Simulation summary

At the r2SCAN level, Ru3Zn (space group P-6m2, No. 187) shows a N(E) within ~0.2 eV of EF of 0.560 states/eV per atom and an average electron speed at the Fermi level of 5.211 10⁵ m/s.
At the PBEsol level, NiYScSiO6 (space group R3, No. 146) shows a direction-averaged hole mass mh (harmonic mean) of 4.029 m_0, a G_VRH of 77.72 GPa, an E_VRH of 204.4 GPa, a highest Γ-point phonon frequency of the simulation cell of 741.8 cm^-1, a largest atomic spin magnetic moment of 1.557 μ_B and a mixing energy relative to NiY2SiO6 and NiSc2SiO6 in the R-3 structure of 6.966 meV/atom.